crystal & symmetry & functional & remark & bulk modulus [GPa] \\
\hline
Ga₇NP₃As₃ & R3m & DFT-PBEsol & - & 82 \\
CuBi2MnO6 & C2/m & PET-OMat-S (machine-learned potential) & not the ground state & 101 \\
BaSrSi & F-43m & PET-MAD-S 1.6+D3(BJ) (machine-learned potential) & - & 29 \\
ZrTaNiSi₃ & Amm2 & PET-OMat-S (machine-learned potential) & - & 137 \\